First-principles data

wurtzite GaN in P63mc, Nb on Ga's site, charge 0, spin 1, about C3v symmetry, nucleus: Ga with 4 N at 1.93 to 1.96 Å, 3.32 Å from the atom with the most spin, mean of 3 alike
functional: PBEsol on HSE06 geometries
quadrupole coupling eQVzz/h of ⁶⁹Ga: -3.85 MHz
net spin on the atom (in its Voronoi cell): 0.016 electrons